Simulation summary

| formula | space group | theory | result |
|---|---|---|---|
| ZrNiPt2 | P4/mmm | DFT (r2SCAN) | electrons per atom (filled shells, Zr 4d) 3.0; band centre from the Fermi level (filled shells, Zr 4d) -4.34 eV; electrons per atom (filled shells, Ni 3d) 8.9; band centre from the Fermi level (filled shells, Ni 3d) -2.28 eV; electrons per atom (filled shells, Pt 5d) 8.9; band centre from the Fermi level (filled shells, Pt 5d) -4.61 eV |
| lithium orthotitanate | Cmcm | DFT (r2SCAN) | electrons per atom (filled shells, Ti 3d) 2.1; band centre from the valence band top (filled shells, Ti 3d) -2.06 eV; electrons per atom (filled shells, O 2p) 5.2; band centre from the valence band top (filled shells, O 2p) -1.37 eV |
| Y2RhZn6 | P-3m1 | DFT (r2SCAN) | electrons per atom (filled shells, Y 4d) 2.6; band centre from the Fermi level (filled shells, Y 4d) -2.14 eV; electrons per atom (filled shells, Rh 4d) 8.6; band centre from the Fermi level (filled shells, Rh 4d) -2.36 eV; electrons per atom (filled shells, Zn 3d) 10; band centre from the Fermi level (filled shells, Zn 3d) -7.45 eV |
| lanthanum phosphate | Pnma | DFT (r2SCAN) | electrons per atom (filled shells, O 2p) 4.9; band centre from the valence band top (filled shells, O 2p) -2.56 eV |
| BiInSnBr6 | P-31c | r2SCAN+rVV10 | electrons per atom (filled shells, Bi 6s) 2.0; band centre from the valence band top (filled shells, Bi 6s) -10.86 eV; electrons per atom (filled shells, Bi 6p) 2.0; electrons per atom (filled shells, In 5s) 1.9; band centre from the valence band top (filled shells, In 5s) -2.86 eV; electrons per atom (filled shells, In 5p) 0.8 |
| CsTl2AgTe2 | Pmc21 | r2SCAN+rVV10 | electrons per atom (filled shells, Cs 5p) 6.0; band centre from the valence band top (filled shells, Cs 5p) -8.59 eV; electrons per atom (filled shells, Tl 6s) 1.8; band centre from the valence band top (filled shells, Tl 6s) -4.86 eV; electrons per atom (filled shells, Tl 6p) 1.3; electrons per atom (filled shells, Ag 4d) 9.9 |
| LaGdO2Te | I4mm | DFT (r2SCAN) | electrons per atom (filled shells, La 5d) 1.4; band centre from the valence band top (filled shells, La 5d) -3.57 eV; electrons per atom (filled shells, La 4f) 0.2; band centre from the valence band top (filled shells, La 4f) -2.76 eV; electrons per atom (filled shells, Gd 5d) 1.4; band centre from the valence band top (filled shells, Gd 5d) -3.58 eV |
| ScRuSn | Cmcm | DFT (r2SCAN) | electrons per atom (filled shells, Sn 5p) 2.9; band centre from the Fermi level (filled shells, Sn 5p) -3.15 eV |
| HfPdCuZn | F-43m | DFT (r2SCAN) | electrons per atom (filled shells, Zn 3d) 10; band centre from the Fermi level (filled shells, Zn 3d) -7.26 eV |
| TlCoNpS3 | Cmcm | DFT (r2SCAN) | electrons per atom (filled shells, Np 5f) 4.0; band centre from the valence band top (filled shells, Np 5f) -1.12 eV; electrons per atom (filled shells, S 3p) 4.5; band centre from the valence band top (filled shells, S 3p) -3.36 eV |
| MnCoNiGe | F-43m | DFT (r2SCAN) | electrons per atom (filled shells, Mn 3d) 5.7; band centre from the Fermi level (filled shells, Mn 3d) -3.10 eV; electrons per atom (filled shells, Co 3d) 7.9; band centre from the Fermi level (filled shells, Co 3d) -2.76 eV; electrons per atom (filled shells, Ni 3d) 8.8; band centre from the Fermi level (filled shells, Ni 3d) -3.03 eV |
| LiReO3 | R3c | DFT (r2SCAN) | electrons per atom (filled shells, Re 5d) 4.4; band centre from the Fermi level (filled shells, Re 5d) -5.09 eV; electrons per atom (filled shells, O 2p) 4.9; band centre from the Fermi level (filled shells, O 2p) -5.40 eV |
| Tl2HfI4Br2 | C2/m | r2SCAN+rVV10 | electrons per atom (filled shells, Br 4p) 5.3; band centre from the valence band top (filled shells, Br 4p) -2.11 eV |
| LaGa2Al2 | I4/mmm | DFT (r2SCAN) | electrons per atom (filled shells, Ga 4p) 2.2; band centre from the Fermi level (filled shells, Ga 4p) -3.32 eV; electrons per atom (filled shells, Al 3p) 1.9; band centre from the Fermi level (filled shells, Al 3p) -4.04 eV |
| YTi2Ga2 | I4/mmm | DFT (r2SCAN) | electrons per atom (filled shells, Ga 4p) 2.6; band centre from the Fermi level (filled shells, Ga 4p) -2.00 eV |
| CaScPd2Ga2 | P-3m1 | DFT (r2SCAN) | electrons per atom (filled shells, Ga 4p) 2.5; band centre from the Fermi level (filled shells, Ga 4p) -2.24 eV |
| SnS2O6F2 | P21/c | r2SCAN+rVV10 | electrons per atom (filled shells, Sn 5s) 1.8; band centre from the valence band top (filled shells, Sn 5s) -2.94 eV; electrons per atom (filled shells, Sn 5p) 0.9; band centre from the valence band top (filled shells, Sn 5p) -4.94 eV; electrons per atom (filled shells, S 3p) 1.3; band centre from the valence band top (filled shells, S 3p) -7.05 eV |
| Cs2KMnF6 | I4/mmm | r2SCAN+U | electrons per atom (filled shells, Cs 5p) 6.0; band centre from the valence band top (filled shells, Cs 5p) -6.85 eV; electrons per atom (filled shells, K 3p) 6.0; band centre from the valence band top (filled shells, K 3p) -11.85 eV; electrons per atom (filled shells, Mn 3d) 4.8; band centre from the valence band top (filled shells, Mn 3d) -3.78 eV |
| Ca2(O2)Br3 | C2/m | r2SCAN+rVV10 | electrons per atom (filled shells, O 2p) 4.2; band centre from the valence band top (filled shells, O 2p) -3.90 eV; electrons per atom (filled shells, Br 4p) 5.7; band centre from the valence band top (filled shells, Br 4p) -1.58 eV |
| V6Sn2C | P-62m | DFT (r2SCAN) | electrons per atom (filled shells, V 3d) 4.0; band centre from the Fermi level (filled shells, V 3d) -1.95 eV; electrons per atom (filled shells, Sn 5s) 1.4; band centre from the Fermi level (filled shells, Sn 5s) -8.54 eV; electrons per atom (filled shells, Sn 5p) 3.1; band centre from the Fermi level (filled shells, Sn 5p) -3.65 eV |
| Cu3SnO4 | I-42m | r2SCAN+U | electrons per atom (filled shells, Cu 3d) 9.6; band centre from the Fermi level (filled shells, Cu 3d) -2.17 eV; electrons per atom (filled shells, Sn 5s) 0.7; band centre from the Fermi level (filled shells, Sn 5s) -7.89 eV; electrons per atom (filled shells, Sn 5p) 1.0; band centre from the Fermi level (filled shells, Sn 5p) -5.47 eV |
| Y4GaAsS2 | P2/m | DFT (r2SCAN) | electrons per atom (filled shells, Y 4d) 2.0; electrons per atom (filled shells, Ga 4s) 1.2; band centre from the Fermi level (filled shells, Ga 4s) -5.97 eV; electrons per atom (filled shells, Ga 4p) 2.4; band centre from the Fermi level (filled shells, Ga 4p) -1.08 eV; electrons per atom (filled shells, As 4s) 1.5 |
| YHfAl4 | F-43m | DFT (r2SCAN) | electrons per atom (filled shells, Y 4d) 2.3; band centre from the Fermi level (filled shells, Y 4d) -2.12 eV; electrons per atom (filled shells, Hf 5d) 3.1; band centre from the Fermi level (filled shells, Hf 5d) -1.73 eV; electrons per atom (filled shells, Al 3p) 2.3; band centre from the Fermi level (filled shells, Al 3p) -3.54 eV |
| FrBH4 | F-43m | DFT (r2SCAN) | electrons per atom (filled shells, B 2p) 2.9; band centre from the valence band top (filled shells, B 2p) -0.29 eV; electrons per atom (filled shells, H 1s) 1.0; band centre from the valence band top (filled shells, H 1s) -1.54 eV |
| Ba2CrNbO6 | P63/mmc | r2SCAN+U | electrons per atom (filled shells, O 2p) 5.1; band centre from the valence band top (filled shells, O 2p) -2.96 eV |
| C20H26CuN4O8 | P-1 | r2SCAN+rVV10 | electrons per atom (filled shells, C 2p) 2.7; band centre from the valence band top (filled shells, C 2p) -5.90 eV; electrons per atom (filled shells, O 2p) 4.7; band centre from the valence band top (filled shells, O 2p) -4.86 eV |
| ThIr2Ge2 | P4/nmm | DFT (r2SCAN) | electrons per atom (filled shells, Th 6d) 2.7; band centre from the Fermi level (filled shells, Th 6d) -3.02 eV; electrons per atom (filled shells, Th 5f) 0.6; band centre from the Fermi level (filled shells, Th 5f) -2.09 eV; electrons per atom (filled shells, Ir 5d) 8.0; band centre from the Fermi level (filled shells, Ir 5d) -3.25 eV |
| La4Rh2Ag5 | P2/m | DFT (r2SCAN) | electrons per atom (filled shells, Ag 4d) 9.8; band centre from the Fermi level (filled shells, Ag 4d) -4.98 eV |
| Tl4Y3BiSe8 | R-3m | r2SCAN+rVV10 | electrons per atom (filled shells, Bi 6p) 2.2; electrons per atom (filled shells, Se 4p) 4.7; band centre from the valence band top (filled shells, Se 4p) -2.62 eV |
| Eu2Ir2GeC | Immm | DFT (r2SCAN) | electrons per atom (filled shells, Ge 4s) 1.4; band centre from the Fermi level (filled shells, Ge 4s) -9.52 eV; electrons per atom (filled shells, Ge 4p) 2.9; band centre from the Fermi level (filled shells, Ge 4p) -3.59 eV; electrons per atom (filled shells, C 2p) 3.1; band centre from the Fermi level (filled shells, C 2p) -4.58 eV |
| V4Ga3Al2 | C2/m | DFT (r2SCAN) | electrons per atom (filled shells, Al 3p) 2.2; band centre from the Fermi level (filled shells, Al 3p) -4.12 eV |
| AlCr5Se8 | F-43m | DFT (r2SCAN) | electrons per atom (filled shells, Al 3p) 1.6; electrons per atom (filled shells, Cr 3d) 4.7; band centre from the valence band top (filled shells, Cr 3d) -2.32 eV; electrons per atom (filled shells, Se 4p) 4.7; band centre from the valence band top (filled shells, Se 4p) -3.46 eV |